Formula & Case & Theory & Remark & Result \\
\hline
bare Si(100) in the p(2×2) buckled-dimer reconstruction & surface Si atom (bonded to 3 Si, and to Zr of the adsorbate; 0.2 Å below the adsorbate-free surface's top heavy atom; one of 2 alike) beside reacted ZrCl4 (split into Cl2Zr (on Si) and 2 × Cl (on Si)), adsorption density 0.85 nm⁻² & r²SCAN on r²SCAN+rVV10 geometries & other products may be lower & Bader charge of Si (ground state) -0.28 e; Bader charge of Si (with the core hole, counting its charge) -1.29 e; range of the initial-state Si 2p3/2 shifts over the like atoms (highest less lowest) 0.09 eV \\
α-cristobalite SiO2(101) with 4.9 single silanols per nm² & surface Si atom (bonded to 3 O, and to S of the adsorbate; 1.2 Å below the adsorbate-free surface's top heavy atom) beside adsorbed atomic S, coverage 0.61 per nm² & r²SCAN on r²SCAN+rVV10 geometries & at best metastable, as a reacted form is lower; a bond of the surface opens & Bader charge of Si (ground state) 3.09 e; Bader charge of Si (with the core hole, counting its charge) 2.86 e \\